Simulation summary

We ran scalar-relativistic LDA on the calcium–cesium neutral-atom pair in isolation (energies in the center-of-mass system, collision at zero impact parameter, lowest state found) (remark: not checked against measurements) and found that its distance of closest approach (at 1 eV) is 2.752 Å, its distance of closest approach (at 3 eV) is 2.294 Å, its distance of closest approach (at 10 eV) is 1.884 Å, its distance of closest approach (at 30 eV) is 1.538 Å, its distance of closest approach (at 100 eV) is 1.175 Å and its distance of closest approach (at 300 eV) is 0.878 Å.

We ran scalar-relativistic MP2 on the sulfur–rhodium neutral-atom pair in isolation (energies in the center-of-mass system, collision at zero impact parameter, lowest state found) (remark: not checked against measurements) and found that its distance of closest approach (at 1000 eV) is 0.547 Å and its distance of closest approach (at 3000 eV) is 0.3748 Å.

We ran scalar-relativistic ωB97M-V on the neon–chlorine neutral-atom pair in isolation (energies in the center-of-mass system, collision at zero impact parameter, lowest state found) (remark: not checked against measurements) and found that its distance of closest approach (at 1000 eV) is 0.3671 Å and its distance of closest approach (at 3000 eV) is 0.2251 Å.

When an isolated pair of neutral Fe atoms (lowest electronic state found, head-on collision, by centre-of-mass energy) is calculated with scalar-relativistic r2SCAN (remark: not checked against measurements), the distance of closest approach (at 1000 eV) is 0.514 Å and the distance of closest approach (at 3000 eV) is 0.3598 Å.

When the chromium–barium neutral-atom pair in isolation (energies in the center-of-mass system, collision at zero impact parameter, lowest state found) is calculated with scalar-relativistic ωB97M-V (remark: not checked against measurements), the distance of closest approach (at 1000 eV) is 0.617 Å and the distance of closest approach (at 3000 eV) is 0.4419 Å.

We ran scalar-relativistic ωB97M-V on an isolated pair of neutral Ba and Ir atoms (lowest electronic state found, head-on collision, by centre-of-mass energy) (remark: not checked against measurements; lacks spin-orbit coupling, which matters here) and found that its distance of closest approach (at 1 eV) is 1.862 Å, its distance of closest approach (at 3 eV) is 1.801 Å, its distance of closest approach (at 10 eV) is 1.669 Å, its distance of closest approach (at 30 eV) is 1.492 Å and its distance of closest approach (at 100 eV) is 1.252 Å.

We ran scalar-relativistic PBE0 on the nitrogen–scandium neutral-atom pair in isolation (energies in the center-of-mass system, collision at zero impact parameter, lowest state found) (remark: not checked against measurements) and found that its distance of closest approach (at 1 eV) is 1.250 Å, its distance of closest approach (at 3 eV) is 1.199 Å, its distance of closest approach (at 10 eV) is 1.081 Å, its distance of closest approach (at 30 eV) is 0.923 Å, its distance of closest approach (at 100 eV) is 0.728 Å and its distance of closest approach (at 1000 eV) is 0.3414 Å.

When the phosphorus–ruthenium neutral-atom pair in isolation (energies in the center-of-mass system, collision at zero impact parameter, lowest state found) is calculated with scalar-relativistic MP2 (remark: not checked against measurements), the distance of closest approach (at 1000 eV) is 0.535 Å and the distance of closest approach (at 3000 eV) is 0.3644 Å.

When an isolated pair of neutral Zn and Ga atoms (lowest electronic state found, head-on collision, by centre-of-mass energy) is calculated with scalar-relativistic LDA (remark: not checked against measurements), the distance of closest approach (at 1 eV) is 1.889 Å, the distance of closest approach (at 3 eV) is 1.731 Å, the distance of closest approach (at 10 eV) is 1.494 Å, the distance of closest approach (at 30 eV) is 1.253 Å, the distance of closest approach (at 100 eV) is 1.000 Å and the distance of closest approach (at 300 eV) is 0.786 Å.

When the technetium–bismuth neutral-atom pair in isolation (energies in the center-of-mass system, collision at zero impact parameter, lowest state found) is calculated with scalar-relativistic Hartree-Fock (remark: not checked against measurements; lacks spin-orbit coupling, which matters here), the distance of closest approach (at 3 eV) is 2.180 Å, the distance of closest approach (at 10 eV) is 1.895 Å, the distance of closest approach (at 30 eV) is 1.608 Å and the distance of closest approach (at 100 eV) is 1.290 Å.

When the krypton–osmium neutral-atom pair in isolation (energies in the center-of-mass system, collision at zero impact parameter, lowest state found) is calculated with scalar-relativistic LDA (remark: not checked against measurements), the distance of closest approach (at 300 eV) is 0.935 Å, the distance of closest approach (at 1000 eV) is 0.691 Å and the distance of closest approach (at 3000 eV) is 0.510 Å.

We ran scalar-relativistic MP2 on the chlorine–argon neutral-atom pair in isolation (energies in the center-of-mass system, collision at zero impact parameter, lowest state found) (remark: not checked against measurements) and found that its distance of closest approach (at 1 eV) is 2.217 Å, its distance of closest approach (at 3 eV) is 1.924 Å, its distance of closest approach (at 10 eV) is 1.582 Å, its distance of closest approach (at 30 eV) is 1.253 Å, its distance of closest approach (at 100 eV) is 0.966 Å and its distance of closest approach (at 300 eV) is 0.701 Å.

When the magnesium–titanium neutral-atom pair in isolation (energies in the center-of-mass system, collision at zero impact parameter, lowest state found) is calculated with scalar-relativistic ωB97M-V (remark: not checked against measurements), the distance of closest approach (at 1 eV) is 2.299 Å, the distance of closest approach (at 3 eV) is 1.943 Å, the distance of closest approach (at 10 eV) is 1.520 Å, the distance of closest approach (at 30 eV) is 1.203 Å, the distance of closest approach (at 100 eV) is 0.906 Å and the distance of closest approach (at 300 eV) is 0.628 Å.

When the potassium–cadmium neutral-atom pair in isolation (energies in the center-of-mass system, collision at zero impact parameter, lowest state found) is calculated with scalar-relativistic MP2 (remark: not checked against measurements), the distance of closest approach (at 1000 eV) is 0.591 Å and the distance of closest approach (at 3000 eV) is 0.4007 Å.

When the vanadium–nickel neutral-atom pair in isolation (energies in the center-of-mass system, collision at zero impact parameter, lowest state found) is calculated with scalar-relativistic LDA (remark: not checked against measurements), the distance of closest approach (at 1000 eV) is 0.513 Å and the distance of closest approach (at 3000 eV) is 0.3538 Å.

We ran scalar-relativistic CCSD(T) on the hydrogen–yttrium neutral-atom pair in isolation (energies in the center-of-mass system, collision at zero impact parameter, lowest state found) (remark: not checked against measurements) and found that its distance of closest approach (at 1000 eV) is 0.1792 Å and its distance of closest approach (at 3000 eV) is 0.0947 Å.

We ran scalar-relativistic r2SCAN on the indium–tungsten neutral-atom pair in isolation (energies in the center-of-mass system, collision at zero impact parameter, lowest state found) (remark: not checked against measurements; lacks spin-orbit coupling, which matters here) and found that its distance of closest approach (at 1 eV) is 2.148 Å, its distance of closest approach (at 3 eV) is 2.016 Å, its distance of closest approach (at 10 eV) is 1.787 Å, its distance of closest approach (at 30 eV) is 1.528 Å and its distance of closest approach (at 100 eV) is 1.236 Å.

When the beryllium–iodine neutral-atom pair in isolation (energies in the center-of-mass system, collision at zero impact parameter, lowest state found) is calculated with scalar-relativistic MP2 (remark: not checked against measurements), the distance of closest approach (at 1 eV) is 1.622 Å, the distance of closest approach (at 3 eV) is 1.541 Å, the distance of closest approach (at 10 eV) is 1.369 Å, the distance of closest approach (at 30 eV) is 1.132 Å, the distance of closest approach (at 100 eV) is 0.829 Å and the distance of closest approach (at 300 eV) is 0.595 Å.

We ran scalar-relativistic CCSD(T) on an isolated pair of neutral Hg and Pb atoms (lowest electronic state found, head-on collision, by centre-of-mass energy) (remark: not checked against measurements; lacks spin-orbit coupling, which matters here) and found that its distance of closest approach (at 1 eV) is 2.301 Å, its distance of closest approach (at 3 eV) is 2.119 Å, its distance of closest approach (at 10 eV) is 1.870 Å, its distance of closest approach (at 30 eV) is 1.620 Å and its distance of closest approach (at 100 eV) is 1.338 Å.

When an isolated pair of neutral S and Ge atoms (lowest electronic state found, head-on collision, by centre-of-mass energy) is calculated with scalar-relativistic r2SCAN (remark: not checked against measurements), the distance of closest approach (at 1 eV) is 1.535 Å, the distance of closest approach (at 3 eV) is 1.491 Å, the distance of closest approach (at 10 eV) is 1.380 Å, the distance of closest approach (at 30 eV) is 1.205 Å, the distance of closest approach (at 100 eV) is 0.942 Å and the distance of closest approach (at 300 eV) is 0.710 Å.

We ran scalar-relativistic r2SCAN on the antimony–cesium neutral-atom pair in isolation (energies in the center-of-mass system, collision at zero impact parameter, lowest state found) (remark: not checked against measurements) and found that its distance of closest approach (at 1000 eV) is 0.747 Å and its distance of closest approach (at 3000 eV) is 0.536 Å.

We ran scalar-relativistic ωB97M-V on the chlorine–chromium neutral-atom pair in isolation (energies in the center-of-mass system, collision at zero impact parameter, lowest state found) (remark: not checked against measurements) and found that its distance of closest approach (at 1000 eV) is 0.4709 Å and its distance of closest approach (at 3000 eV) is 0.3114 Å.

We ran scalar-relativistic PBE0 on the technetium–palladium neutral-atom pair in isolation (energies in the center-of-mass system, collision at zero impact parameter, lowest state found) (remark: not checked against measurements) and found that its distance of closest approach (at 1 eV) is 1.865 Å, its distance of closest approach (at 3 eV) is 1.779 Å, its distance of closest approach (at 10 eV) is 1.603 Å, its distance of closest approach (at 30 eV) is 1.380 Å, its distance of closest approach (at 100 eV) is 1.135 Å and its distance of closest approach (at 300 eV) is 0.914 Å.

We ran scalar-relativistic PBE0 on the zinc–antimony neutral-atom pair in isolation (energies in the center-of-mass system, collision at zero impact parameter, lowest state found) (remark: not checked against measurements) and found that its distance of closest approach (at 1 eV) is 2.096 Å, its distance of closest approach (at 3 eV) is 1.897 Å, its distance of closest approach (at 10 eV) is 1.640 Å, its distance of closest approach (at 30 eV) is 1.384 Å, its distance of closest approach (at 100 eV) is 1.111 Å and its distance of closest approach (at 300 eV) is 0.881 Å.

When an isolated pair of neutral In and Re atoms (lowest electronic state found, head-on collision, by centre-of-mass energy) is calculated with scalar-relativistic r2SCAN (remark: not checked against measurements), the distance of closest approach (at 300 eV) is 0.983 Å, the distance of closest approach (at 1000 eV) is 0.741 Å and the distance of closest approach (at 3000 eV) is 0.546 Å.

We ran scalar-relativistic MP2 on the molybdenum–lutetium neutral-atom pair in isolation (energies in the center-of-mass system, collision at zero impact parameter, lowest state found) (remark: not checked against measurements; less sure, as one determinant describes the pair poorly; far from CCSD(T), as second order isn't enough) and found that its distance of closest approach (at 3 eV) is 1.715 Å.

When the nickel–indium neutral-atom pair in isolation (energies in the center-of-mass system, collision at zero impact parameter, lowest state found) is calculated with scalar-relativistic MP2 (remark: not checked against measurements), the distance of closest approach (at 30 eV) is 1.342 Å, the distance of closest approach (at 100 eV) is 1.095 Å and the distance of closest approach (at 300 eV) is 0.852 Å.

When the silicon–krypton neutral-atom pair in isolation (energies in the center-of-mass system, collision at zero impact parameter, lowest state found) is calculated with scalar-relativistic CCSD(T) (remark: not checked against measurements), the distance of closest approach (at 1000 eV) is 0.509 Å and the distance of closest approach (at 3000 eV) is 0.3319 Å.

When the lithium–cesium neutral-atom pair in isolation (energies in the center-of-mass system, collision at zero impact parameter, lowest state found) is calculated with scalar-relativistic MP2 (remark: not checked against measurements), the distance of closest approach (at 10 eV) is 1.491 Å, the distance of closest approach (at 30 eV) is 1.149 Å, the distance of closest approach (at 100 eV) is 0.802 Å, the distance of closest approach (at 300 eV) is 0.559 Å, the distance of closest approach (at 1000 eV) is 0.3448 Å and the distance of closest approach (at 3000 eV) is 0.2095 Å.

When the palladium–cadmium neutral-atom pair in isolation (energies in the center-of-mass system, collision at zero impact parameter, lowest state found) is calculated with scalar-relativistic PBE0 (remark: not checked against measurements), the distance of closest approach (at 1 eV) is 2.046 Å, the distance of closest approach (at 3 eV) is 1.920 Å, the distance of closest approach (at 10 eV) is 1.717 Å, the distance of closest approach (at 30 eV) is 1.488 Å, the distance of closest approach (at 100 eV) is 1.208 Å and the distance of closest approach (at 300 eV) is 0.950 Å.

When the gallium–tellurium neutral-atom pair in isolation (energies in the center-of-mass system, collision at zero impact parameter, lowest state found) is calculated with scalar-relativistic PBE0 (remark: not checked against measurements), the distance of closest approach (at 1 eV) is 1.862 Å, the distance of closest approach (at 3 eV) is 1.781 Å, the distance of closest approach (at 10 eV) is 1.613 Å, the distance of closest approach (at 30 eV) is 1.391 Å, the distance of closest approach (at 100 eV) is 1.120 Å and the distance of closest approach (at 300 eV) is 0.889 Å.

When the nitrogen–krypton neutral-atom pair in isolation (energies in the center-of-mass system, collision at zero impact parameter, lowest state found) is calculated with scalar-relativistic MP2 (remark: not checked against measurements), the distance of closest approach (at 1000 eV) is 0.4041 Å and the distance of closest approach (at 3000 eV) is 0.2563 Å.